Simulation summary

A Ga atom (bonded to 5 O; 3.97 Å from the defect) at an O vacancy (charge +2; the missing O was bonded to 3 Ga; nearest metals Ga at 1.9 Å, Ga at 2.6 Å, Ga at 2.8 Å, Ga at 3.0 Å and Ga at 3.0 Å) in amorphous GaZnO_x (Ga/Zn = 5/1) was studied in LAK on r2SCAN geometries (remark: such values missed their lab check; a learned potential made the glass; includes a lasting rearrangement of the glass), where its quadrupole coupling C_Q of ⁷¹Ga equals -16.0 MHz.
Within LAK on r2SCAN geometries, a Ga atom (with a share of the trapped electrons; neighbours O at 1.96, 1.97, 2.00 and 2.05 Å; nearest metal Ga at 2.50 Å; 1.79 Å from the defect) at an O vacancy (charge 0; the missing O was bonded to 3 Ga; nearest metals Ga at 1.4 Å, Ga at 1.8 Å, Ga at 2.2 Å, Ga at 3.4 Å and Ga at 3.4 Å) in amorphous InGaO_x (In/Ga = 1/5) (remark: such values missed their lab check; a learned potential made the glass; the sign means little, as η is near 1) is found to have a quadrupole coupling C_Q of ⁷¹Ga of 12.0 MHz and a field-gradient asymmetry η of 0.90.
Within r²SCAN, a Ga atom (bonded to 4 O; 3.41 Å from the defect) at an O vacancy (charge 0; the missing O was bonded to 1 In and 2 Ga; nearest metals In at 1.2 Å, Ga at 1.6 Å, Ga at 3.2 Å, Ga at 3.3 Å and Ga at 3.4 Å) in amorphous 1:4:1 indium-gallium-zinc oxide (remark: such values missed their lab check; a learned potential made the glass; includes a lasting rearrangement of the glass) is found to have a quadrupole coupling C_Q of ⁷¹Ga of -16.6 MHz and a field-gradient asymmetry η of 0.18.
A Ga atom (bonded to 4 O; 3.77 Å from the defect) at an O vacancy (charge +2; the missing O was bonded to 2 Ga and 1 Zn; nearest metals Ga at 2.0 Å, Ga at 2.3 Å, Zn at 2.5 Å, Ga at 3.1 Å and Ga at 3.4 Å) in amorphous GaZnO_x (Ga/Zn = 2/1) was studied in LAK on r2SCAN geometries (remark: such values missed their lab check; a learned potential made the glass; includes a lasting rearrangement of the glass; the sign means little, as η is near 1), where its quadrupole coupling C_Q of ⁷¹Ga equals 20.4 MHz.
Within HSE06 on r2SCAN geometries, a Ga atom (neighbours O at 1.84, 1.84 and 1.86 Å; H at 1.61 Å; nearest metal Zn at 2.85 Å; 1.52 Å from the defect) at an O vacancy holding one H (charge +1; as H on metal; the missing O was bonded to 2 Ga and 1 Zn; nearest metals Ga at 1.5 Å, Ga at 2.1 Å, Zn at 2.3 Å, Ga at 3.3 Å and Ga at 3.4 Å) in amorphous GaZnO_x (Ga/Zn = 1/1) (remark: such values missed their lab check; a learned potential made the glass) is found to have a quadrupole coupling C_Q of ⁷¹Ga of -12.0 MHz and a field-gradient asymmetry η of 0.61.
A Ga atom (bonded to 5 O; 2.48 Å from the defect) at interstitial H (charge +1; as a hydroxyl; nearest metals Ga at 2.5 Å, In at 2.9 Å, In at 2.9 Å, Ga at 3.0 Å and Ga at 3.2 Å) in amorphous In-Ga oxide (In:Ga = 1:2) was studied in LAK on r2SCAN geometries (remark: such values missed their lab check; a learned potential made the glass; the structure isn't a minimum in HSE06), where its quadrupole coupling C_Q of ⁷¹Ga equals -17.2 MHz.
Within LAK on r2SCAN geometries, a Ga atom (bonded to 4 O and 1 H; to 4 O without the defect; 1.90 Å from the defect) at an O vacancy with one H 2.3 Å away (charge -1; as H on metal; the missing O was bonded to 3 Ga; the metals nearest to the vacant site are Ga at 1.0 Å, Ga at 1.7 Å, Ga at 3.0 Å, Ga at 3.5 Å and Ga at 3.6 Å) in Ga2O3 (amorphous) (remark: such values missed their lab check; a learned potential made the glass; metals trap two of the electrons; includes a lasting rearrangement of the glass) is found to have a quadrupole coupling C_Q of ⁷¹Ga of -19.4 MHz.